Computed values

triclinic CsRbSb2STe3 (space group P1, No. 1) by AM05 → volume 43.6 Å3/atom
WMoS4 (space group Cm) by GFN1-xTB (tight binding) (remark: doubtful: it relaxed to a cell whose proportions differ from the given one's by over 8%) → volume 17.2 Å3/atom
tetragonal CaCu2GaGe (space group I4mm, No. 107) by r2SCAN → volume 17.4 Å3/atom
trigonal GaAl2N3 (space group P3m1, No. 156), +1% equibiaxial strain in (0001) by PET-OMat-S (machine-learned potential) → volume 11.2 Å3/atom
trigonal Al3NPAs (space group P3m1, No. 156) by PBEsol → volume 17.6 Å3/atom
orthorhombic MgSeO4 (space group Cmcm, No. 63) by PET-OMAD-S (machine-learned potential) → volume 12.2 Å3/atom
monoclinic Mg3Sn2Te5 (space group C2/m, No. 12) by PBEsol → volume 28.1 Å3/atom
tetragonal Ti3Nb3C4N2 (space group P4mm, No. 99) by HSE06 → volume 10.3 Å3/atom
InGa2N2As (space group Imm2) by PET-OMAD-S (machine-learned potential) → volume 15.5 Å3/atom
trigonal NbV2Au9 (space group P-3m1, No. 164) by HSE06 → volume 17.8 Å3/atom
orthorhombic ZrS2 (space group Pca21, No. 29) by rMS-RPBEl → volume 20.5 Å3/atom
tetragonal CuInBr4 (space group I-4, No. 82) by PET-OMAD-S+D3(BJ) (machine-learned potential) → volume 27.4 Å3/atom